Calculated properties

r2SCAN meta-GGA gives tetragonal Ti2TaZn (P4/mmm) a shortest Ti–Ta bond length of 2.84 Å and a shortest Ti–Zn bond length of 2.84 Å.
r2SCAN+U predicts that NiFe2(PO4)3 (R-3c) has a shortest P–O bond length of 1.52 Å, a shortest Fe–O bond length of 1.91 Å and a shortest Ni–O bond length of 2.11 Å.
r2SCAN meta-GGA predicts that orthorhombic Ta2NbO7F (Cmmm) has a shortest Nb–O bond length of 1.92 Å, a shortest Ta–O bond length of 1.93 Å and a shortest Ta–F bond length of 2.12 Å.
r2SCAN meta-GGA gives PbCd2HfO6 (R3) a shortest Hf–O bond length of 2.05 Å, a shortest Pb–O bond length of 2.14 Å and a shortest Cd–O bond length of 2.21 Å.
r2SCAN meta-GGA gives cubic V6AlP (Pm-3) a minimum V–V interatomic distance of 2.26 Å, a shortest V–P bond length of 2.61 Å and a shortest V–Al bond length of 2.64 Å.
r2SCAN meta-GGA predicts that tetragonal Rb2TaOF5 (I4mm) has a shortest Ta–O bond length of 1.78 Å, a shortest Ta–F bond length of 1.94 Å and a shortest Rb–F bond length of 2.99 Å.
r2SCAN meta-GGA predicts that CuPt4Se8 (F-43m) has a shortest Cu–Se bond length of 2.43 Å and a shortest Pt–Se bond length of 2.50 Å.
r2SCAN meta-GGA gives tetragonal MnCu5Al2 (P4/mmm) a shortest Cu–Al bond length of 2.52 Å, a minimum Cu–Cu interatomic distance of 2.52 Å and a shortest Mn–Cu bond length of 2.55 Å.